Calculated properties

1. Pd2Si (P-62m), 0.2 at.% excess Pd: RPBE + dilute-defect thermodynamics (remark: the same calculation in r2SCAN missed its lab check on diffusion in compounds; a lower path may exist; the crystal distorts easily, so it may depend on the cell) effective activation energy for diffusion along c via the Si antisite-vacancy pair at 300 °C (formation + migration) 5.32 eV
2. gas-phase dissociative electron attachment e⁻ + In(MeCp)Me2 → InMe2⁻ + MeCp: ωB97M-V//ωB97X-D3(BJ) (remark: not checked against measurements) thermochemical threshold Eth(0 K) 1.27 eV
3. beta-silicon nitride (P63/m), O_N-v_Si complex, charge -3, on the N site with 3 Si at 1.73 Å, atom: O with 2 Si at 1.62 to 1.63 Å, part of the defect: r2SCAN ΔSCF (remark: such values missed their lab check) O 1s core-level binding energy shift relative to substitutional O on the N site in charge state +1 -3.89 eV, initial-state term of ΔEB(O 1s) (reference: O on the N site, defect charge +1) -4.27 eV, final-state contribution to the O 1s core-level shift relative to O on the N site in charge state +1 0.38 eV
4. 3C-SiC (F-43m) containing 1.8×10²¹ cm⁻³ of substitutional N_Si (3.7% of the Si sublattice), ordered neutral dopants, r2SCAN lattice parameters of the pristine host, site symmetry 3m, spin-orbit coupling neglected: r2SCAN meta-GGA (remark: not checked against measurements) doping-induced conduction band edge shift (aligned at the host cores) 0.139 eV, band-unfolding weight of the CBM state 81 %, N-projected weight of the conduction-band edge 6.2 %, conduction band edge spin splitting (minority minus majority) -0.132 eV